ordered Bi2S0.5Se2.5, 2D form | HSE06@PBE | ionisation energy: 6.20 eV
ordered InSe0.5S0.5, 2D form, under an in-plane biaxial strain of +1.5% | PBE (remark: doubtful) | ionisation energy: 6.18 eV
ordered Ge0.5Sn0.5Se2, 2D form | LDA | ionisation energy: 6.04 eV
WSSe, 2D form | HSE06@PBE (remark: doubtful) | ionisation energy: 5.24 eV
MgBi2Se4, 2D form | HSE06@PBE | ionisation energy: 5.38 eV
AlSe, sheet | r2SCAN+SOC | ionisation energy: 6.02 eV
CuI, 2D form, in-plane uniaxial ε = -3%, ⊥ shortest lattice translation | PBEsol+D3(BJ) | ionisation energy: 4.53 eV
Bi2Te3, sheet, +1% biaxial strain in its plane | PBEsol | ionisation energy: 5.46 eV
ordered WTe1.5S0.5, 2D form, under an in-plane biaxial strain of +3% | r2SCAN (remark: doubtful) | ionisation energy: 5.28 eV
GaS, 2D form, using the GaSe cell parameters | PBE | ionisation energy: 6.03 eV
In5GaSe6, sheet, +3% biaxial strain in its plane | HSE06 | ionisation energy: 6.25 eV
Mo2S3Se, sheet | PBE (remark: doubtful) | ionisation energy: 5.33 eV
ordered WS1.5Se0.5, 2D form, under an in-plane biaxial strain of +4% | LDA (remark: doubtful) | ionisation energy: 5.44 eV
PbBr2, 2D form, under an in-plane biaxial strain of +4.8% | PBEsol | ionisation energy: 6.87 eV
GeYSbTe4, sheet | PBEsol (remark: doubtful) | ionisation energy: 3.78 eV
GaSBr, sheet | LDA | ionisation energy: 6.38 eV
Ge4NH4Cl, 2D form | PBEsol (remark: doubtful) | ionisation energy: 4.63 eV
ordered ZrSe1.5S0.5, 2D form | LAK | ionisation energy: 6.15 eV
Bi5SbSeTe8, 2D form, ε_xx = +1.5%, other strain components zero, x ∥ shortest lattice vector | PBE0@PBE | ionisation energy: 5.85 eV
GaTe, sheet, on the lattice of GaSe | HSE06@PBE | ionisation energy: 4.81 eV
AgP2BiSe6, 2D form, under an in-plane biaxial strain of +1.5% | revPBE+D3(BJ) | ionisation energy: 5.57 eV
MoS2, 2D form, under an in-plane biaxial strain of +0.8% | PBEsol | ionisation energy: 5.99 eV
InS, 2D form | LDA | ionisation energy: 6.59 eV
GaSbSe2Te, sheet | r2SCAN (remark: doubtful) | ionisation energy: 5.51 eV